Computed values

[PBE+D3(BJ)] AlB₃As₄ (Imm2) (remark: doubtful: it relaxed to a cell whose proportions differ from the given one's by over 8%): theoretical E_g (direct) = 0.721 eV
[r2SCAN+D3(BJ)] In₂SeS (P6₃mc): theoretical E_g (direct) = 0.960 eV
[HSE06@PBE] AgGaSeTe (Cc), +1.2% isotropic strain within the (001) plane: theoretical E_g (direct) = 1.115 eV
[HSE06@PBE] LiBS2 (P3m1), -2% uniaxial strain along [0001]: theoretical E_g (direct) = 2.378 eV
[GW (G0W0 from PBE)] TiO2 (P42/mnm), on the lattice of GeO2: theoretical E_g (direct) = 3.556 eV; vs measured: unstrained TiO2 (rutile, P42/mnm): smallest direct gap = 3.2 eV
[rev-vdW-DF2] Mo₂SeTe₃ (P3m1), under uniaxial strain of +1.5% in the [112̄0] direction, other dimensions fixed: theoretical E_g (direct) = 0.785 eV
[LAK] PtSe₂, 2D slab: theoretical E_g (direct) = 1.888 eV
[LDA] Li₂CaZrO₄ (P3̄m1): theoretical E_g (direct) = 0.346 eV
[GW (G0W0 from PBEsol)] LiScAs2O7 (C2): theoretical E_g (direct) = 5.948 eV
[GW (G0W0 from LDA)] rock-salt SrSe (Fm-3m): theoretical E_g (direct) = 3.959 eV; vs measured: smallest direct gap = 4.47 eV (NaCl type, single crystal, 2 K, direct gap at X point)
[GW (G0W0 from PBE)] InAlN2 (P3m1): theoretical E_g (direct) = 1.684 eV; vs measured: Al0.5In0.5N (alloy, wurtzite, P63mc): optical gap = 2.56 eV (film, sputtered on sapphire, degenerate n-type 10^20-10^21 cm-3, Burstein-Moss shifted)
[PBE] Pb₂ZrHfO₆ (R3m), +1.6% uniaxial deformation along [0001]: theoretical E_g (direct) = 3.111 eV
[PBE+D2] rutile-type FeF₂, ε_biax = +2% in the (001) plane, all other strains zero: theoretical E_g (direct) = 0.444 eV
[r2SCAN+rVV10] MgSnO2 (P4/nmm): theoretical E_g (direct) = 1.977 eV
[HSE06@PBE] W₂S₃Se (P3m1): theoretical E_g (direct) = 2.011 eV
[HSE06@PBE] Tl₂ClI (R3̄m): theoretical E_g (direct) = 2.197 eV